crystal  symmetry  case  theory  result  experiment
LiAgF6  R-3  -  DFT-LDA  net spin moment 0.00 Bohr magnetons per atom  -
U2Re2Os  Cmcm  -  r2SCAN meta-GGA  average volume per atom 17.4 A^3/atom  -
Cs2ThF6  Fm-3m  -  r2SCAN meta-GGA  r2SCAN electronic dielectric constant 2.05  -
CsNaSe  P4/nmm  -  r2SCAN meta-GGA  ρ_calc 3.86 g/cc; energy relative to competing phases -46 meV atom⁻¹; atomization energy per atom 2.75 eV atom⁻¹  -
tetragonal TlInSe2  I4/mcm  -  HSE06 hybrid DFT  calculated minimum direct energy gap 1.10 eV  smallest direct gap = 1.36 eV (TlSe type, single crystal, forbidden direct transition fit, optical absorption)
Sr2(BH4)3Cl  Cmcm  -  r2SCAN meta-GGA  formation energy from the elements -0.63 eV atom⁻¹  -
hexagonal SrMnO3  P6_3/mmc  -  r2SCAN+U+rVV10  net spin moment 0.00 Bohr magnetons per atom  -
LiBe3BO5  P1  -  GGA-PBEsol  formation energy from the elements -2.65 eV atom⁻¹  -
LiNiO2  C2/m  -  r2SCAN+U+rVV10  average volume per atom 8.1 A^3/atom  -
Mn6Ru2Cu  I4/mmm  -  GGA-PBE  formation energy from the elements 0.09 eV atom⁻¹  -
KNiCl3  Pm-3m  element: Ni  r2SCAN+U+V  mean Hubbard parameter U from r2SCAN linear-response calculations 5.86 eV; metal–ligand ⟨V⟩ (LR, r2SCAN) 0.37 eV  -
Be28Al3C14N3  Imm2  -  r2SCAN meta-GGA  average volume per atom 7.2 A^3/atom  -